Calculated properties

Calculations on a neutral vacant sulfur site (site 1 of 3) in Au2SnS3 [No. 9] (periodic cell with 36 atoms) with r2SCAN meta-GGA yield a mean radial shift ⟨Δr⟩ of the defect's first neighbours (negative if inward) of -0.342 Å and a largest displacement of a host atom of 0.602 Å.

With r2SCAN meta-GGA, we obtain for a neutral S vacancy in MgGeCS [Pmm2] (32-atom cell) a mean radial shift ⟨Δr⟩ of the defect's first neighbours (negative if inward) of -0.056 Å and a largest displacement of a host atom of 0.224 Å.

With DFT (PBEsol), we obtain for a neutral vacant cobalt site (next to 6 Co and 8 Fe) in Fe2Co3Ga [No. 123] (periodic cell with 24 atoms) a mean radial shift ⟨Δr⟩ of the defect's first neighbours (negative if inward) of -0.033 Å and a largest displacement of a host atom of 0.066 Å.

With DFT (PBE), we obtain for a neutral vacant nitrogen site (site 2 of 6) in InGa5N6 [No. 156] (periodic cell with 36 atoms) a mean radial shift ⟨Δr⟩ of the defect's first neighbours (negative if inward) of -0.032 Å and a largest displacement of a host atom of 0.099 Å.

With DFT (PBE), we obtain for a neutral aluminum-on-zirconium antisite (8-fold site) in Zr4Al3 [No. 65] (periodic cell with 28 atoms) a mean radial shift ⟨Δr⟩ of the defect's first neighbours (negative if inward) of 0.015 Å and a largest displacement of a host atom of 0.093 Å.

With r2SCAN meta-GGA, we obtain for a neutral sulfur-on-selenium antisite in Pb4SSeTe2 [No. 25] (periodic cell with 32 atoms) a mean radial shift ⟨Δr⟩ of the defect's first neighbours (negative if inward) of -0.050 Å and a largest displacement of a host atom of 0.069 Å.

With DFT (PBE), we obtain for a neutral vacant aluminum site (site 3 of 4) in InAlP2 [No. 160] (periodic cell with 48 atoms) a mean radial shift ⟨Δr⟩ of the defect's first neighbours (negative if inward) of 0.014 Å and a largest displacement of a host atom of 0.388 Å.

With DFT (PBEsol), we obtain for a neutral Ga-on-P antisite (next to 2 Ga and 2 In) in In2GaP3 [I-4m2] (under -1% of biaxial strain in the (001) plane (on the ordered crystal's own axes), 30-atom cell) a mean radial shift ⟨Δr⟩ of the defect's first neighbours (negative if inward) of 0.044 Å and a largest displacement of a host atom of 0.225 Å.

Calculations on a neutral Bi vacancy in rhombohedral BiFeO3 [R3c] (30-atom cell) with DFT (PBE) yield a mean radial shift ⟨Δr⟩ of the defect's first neighbours (negative if inward) of 0.251 Å and a largest displacement of a host atom of 0.370 Å.

Calculations on a neutral vacant nitrogen site (site 3 of 4) in tin nitride [No. 159] (periodic cell with 28 atoms) with DFT (PBEsol) yield a mean radial shift ⟨Δr⟩ of the defect's first neighbours (negative if inward) of -0.107 Å and a largest displacement of a host atom of 0.113 Å.

With PBE+D3(BJ), we obtain for a neutral antimony-on-bismuth antisite (site 3 of 4) in Bi4Sb2Te5Se [No. 156] (periodic cell with 36 atoms) a mean radial shift ⟨Δr⟩ of the defect's first neighbours (negative if inward) of -0.048 Å and a largest displacement of a host atom of 0.072 Å.

Calculations on a neutral N vacancy in ZrTiN2 [P-6m2] (36-atom cell) with DFT (PBEsol) yield a mean radial shift ⟨Δr⟩ of the defect's first neighbours (negative if inward) of 0.052 Å and a largest displacement of a host atom of 0.146 Å.

With r2SCAN meta-GGA, we obtain for a neutral vacant selenium site in Sr3SeTe2 [No. 187] (periodic cell with 24 atoms) a mean radial shift ⟨Δr⟩ of the defect's first neighbours (negative if inward) of 0.025 Å and a largest displacement of a host atom of 0.025 Å.

With DFT (PBE), we obtain for a neutral vacant tellurium site (site 1 of 2) in IrSeTe [No. 146] (periodic cell with 24 atoms) a mean radial shift ⟨Δr⟩ of the defect's first neighbours (negative if inward) of 0.032 Å and a largest displacement of a host atom of 0.200 Å.

With DFT (PBEsol), we obtain for a neutral vacant gallium site (site 3 of 3) in Ga5AlSb6 [No. 3] (periodic cell with 24 atoms) a mean radial shift ⟨Δr⟩ of the defect's first neighbours (negative if inward) of -0.309 Å and a largest displacement of a host atom of 0.344 Å.

With r2SCAN meta-GGA, we obtain for a neutral vacant nitrogen site (site 1 of 2) in Ti2HfCN2 [No. 44] (periodic cell with 30 atoms) a mean radial shift ⟨Δr⟩ of the defect's first neighbours (negative if inward) of 0.074 Å and a largest displacement of a host atom of 0.097 Å.

With DFT-LDA, we obtain for a neutral vacant zinc site (site 1 of 2) in CdHg2Zn2Te5 [No. 8] (periodic cell with 30 atoms) a mean radial shift ⟨Δr⟩ of the defect's first neighbours (negative if inward) of -0.194 Å and a largest displacement of a host atom of 0.254 Å.

With DFT (PBEsol), we obtain for a neutral vacant carbon site (site 2 of 3) in Si3C2Ge [No. 25] (periodic cell with 24 atoms) a mean radial shift ⟨Δr⟩ of the defect's first neighbours (negative if inward) of -0.161 Å and a largest displacement of a host atom of 0.327 Å.

With DFT (PBEsol), we obtain for a neutral N vacancy (site 5 of 8) in GeSi2N4 [Pm] (28-atom cell) a mean radial shift ⟨Δr⟩ of the defect's first neighbours (negative if inward) of -0.050 Å and a largest displacement of a host atom of 0.092 Å.

With DFT (PBEsol), we obtain for a neutral V vacancy in VCoSi [I-4m2] (under -1% of biaxial strain in the (001) plane (on the ordered crystal's own axes), 24-atom cell) a mean radial shift ⟨Δr⟩ of the defect's first neighbours (negative if inward) of -0.026 Å and a largest displacement of a host atom of 0.050 Å.

With DFT (PBEsol), we obtain for a neutral vacant fluorine site (site 6 of 8) in Ba3CdF8 [No. 6] (periodic cell with 24 atoms) a mean radial shift ⟨Δr⟩ of the defect's first neighbours (negative if inward) of -0.168 Å and a largest displacement of a host atom of 0.732 Å.

With r2SCAN meta-GGA, we obtain for a neutral Al-on-In antisite in InGa2AlP4 [Amm2] (32-atom cell) a mean radial shift ⟨Δr⟩ of the defect's first neighbours (negative if inward) of -0.136 Å and a largest displacement of a host atom of 0.141 Å.

With DFT (PBEsol), we obtain for a neutral Y vacancy in LaYO3 [P3m1] (30-atom cell) a mean radial shift ⟨Δr⟩ of the defect's first neighbours (negative if inward) of 0.222 Å and a largest displacement of a host atom of 0.419 Å.

Calculations on a neutral arsenic-on-indium antisite (site 4 of 6) in In2PAs [No. 25] (periodic cell with 24 atoms) with DFT (PBEsol) yield a mean radial shift ⟨Δr⟩ of the defect's first neighbours (negative if inward) of -0.051 Å and a largest displacement of a host atom of 0.063 Å.

With rev-vdW-DF2, we obtain for a neutral tellurium-on-tungsten antisite in WMoSe2Te2 [No. 187] (periodic cell with 24 atoms) a mean radial shift ⟨Δr⟩ of the defect's first neighbours (negative if inward) of 0.161 Å and a largest displacement of a host atom of 0.234 Å.

With r2SCAN meta-GGA, we obtain for a neutral Pd vacancy in FePtPd2Ni4 [P4mm] (32-atom cell) a mean radial shift ⟨Δr⟩ of the defect's first neighbours (negative if inward) of -0.056 Å and a largest displacement of a host atom of 0.134 Å.

With DFT (PBEsol), we obtain for a neutral S vacancy in 2H-LiNbS2 [P63/mmc] (32-atom cell) a mean radial shift ⟨Δr⟩ of the defect's first neighbours (negative if inward) of -0.008 Å and a largest displacement of a host atom of 0.029 Å.

With DFT (PBEsol), we obtain for a neutral vacant lithium site in LiHg2Bi [No. 225] (periodic cell with 32 atoms) a mean radial shift ⟨Δr⟩ of the defect's first neighbours (negative if inward) of -0.025 Å and a largest displacement of a host atom of 0.025 Å.

With DFT (PBE), we obtain for a neutral silicon-on-germanium antisite (site 3 of 4) in Ge4Si [No. 12] (periodic cell with 30 atoms) a mean radial shift ⟨Δr⟩ of the defect's first neighbours (negative if inward) of -0.045 Å and a largest displacement of a host atom of 0.047 Å.

Calculations on a neutral tungsten-on-tantalum antisite in TaWS2Se2 [No. 156] (periodic cell with 24 atoms) with PBE+D3(BJ) yield a mean radial shift ⟨Δr⟩ of the defect's first neighbours (negative if inward) of -0.029 Å and a largest displacement of a host atom of 0.046 Å.

With PBE+D3(BJ), we obtain for a neutral vacant tungsten site (site 1 of 3) in W3MoSe8 [No. 25] (periodic cell with 24 atoms) a mean radial shift ⟨Δr⟩ of the defect's first neighbours (negative if inward) of -0.036 Å and a largest displacement of a host atom of 0.054 Å.

With DFT (PBE), we obtain for a neutral vacant cobalt site in CoNiGe2 [No. 31] (periodic cell with 32 atoms) a mean radial shift ⟨Δr⟩ of the defect's first neighbours (negative if inward) of -0.004 Å and a largest displacement of a host atom of 0.198 Å.